Calculated properties

According to RPBE//r2SCAN+rVV10, the reaction C5H7N2* + H2 → IMe + H* at a full inhibitor layer of 1,3-dimethylimidazol-2-ylidene (bound by IMe → C5H7N2* + ½ H2; 3.8 per nm²) on clean Ru(0001) surface (simulation cell cross-section 1.57 nm²) (remark: r2SCAN+rVV10 missed its lab check on layers' densities and losses) has a reaction energy (from the separated reactants to the adsorbed products) of 0.06 eV, a reaction energy (from the separated reactants to the separated products) of -1.08 eV, a reaction energy (from the separated reactants to the separated products, with the surface annealed) of -1.19 eV and a desorption energy of the gaseous product of -1.13 eV.
At the transition-state theory on HSE06-D3(BJ)//r2SCAN+rVV10 level, H2O adsorbed on a full inhibitor layer of 1-octanethiol (bound by OctSH + OH* → C8H17S* + H2O; 4.2 per nm²) on amorphous HfO2 surface with an OH density of 6.7 nm⁻² (A = 1.19 nm², P = 10 Pa) (remark: r2SCAN+rVV10 missed its lab check on layers' densities and losses; one patch of a glass that a learned potential made) shows a log10 of the equilibrium fractional coverage by the intact molecule, ignoring reactions (250 °C) of -3.2.
At the r2SCAN+rVV10 level, the reaction Hf(MeCp)2Me(OMe) → Hf(MeCp)2(OMe)* + Me* (opening one of the surface's Si-O bonds; Hf(MeCp)2Me(OMe) = methoxo(methyl)bis(methylcyclopentadienyl)hafnium) on dried a-SiO2 substrate with strained Si exposed at the surface and free OH at 1.4 groups/nm² (simulation cell cross-section 1.45 nm²) (remark: one patch of a glass that a learned potential made; the slab has a lower form) shows a Hf-O distance at the transition state (a bond that the reaction forms) of 2.22 Å, a C-Si distance at the transition state (a bond that the reaction forms) of 2.52 Å, a Hf-C distance at the transition state (a bond that the reaction breaks) of 2.37 Å, a O-Si distance at the transition state (a bond that the reaction breaks) of 1.73 Å, a lower bound on the transition state's imaginary frequency of 199 cm-1 and a zero-point correction to the transition-state energy (relative to the separated reactants) of 0.12 eV.
At the r2SCAN+rVV10 level, a full inhibitor layer of acetone (bound by acetone → C3H5O* + ½ H2) on pristine (100) surface of TiN (1.78 nm² supercell, coverage of 3.4 molecules/nm²) shows a work function of 3.29 eV.
According to optB88-vdW//r2SCAN+rVV10, the reaction HfCl4 → HfCl3* + Cl* at a full inhibitor layer of thiophene (bound by thiophene → C4H3S* + ½ H2; 4.7 per nm²), less one molecule per cell, on bare Cu(111) (1.48 nm² cell) (remark: not checked against measurements; the inhibitors move aside, over an unknown barrier) has a reaction energy (from the separated reactants to the adsorbed products) of -0.36 eV.
At the transition-state theory on r2SCAN+rVV10 level, the reaction Si(OH)(OtBu)3 → Si(OtBu)3* + OH* (Si(OH)(OtBu)3 = tris(tert-butoxy)(hydroxy)silane) at a full inhibitor layer of butanethiol (bound by BuSH → C4H9S* + ½ H2; 6.1 per nm²), less one molecule per cell, on clean W(110) surface (A = 1.48 nm², P = 10 Pa) (remark: not checked against measurements; a surface atom is drawn up, over an unknown barrier; from a constrained structure, not a true saddle; its electronic state is in doubt; the final products' energy is unknown; the reference layer relaxed to a lower form; with estimated vibrations) shows a log10 of the net rate per site in s⁻¹, ignoring competing reactions (150 °C) of -83.3, a log10 of the net rate per site in s⁻¹, ignoring competing reactions (250 °C) of -68.2 and a log10 of the net rate per site in s⁻¹, ignoring competing reactions (350 °C) of -57.9.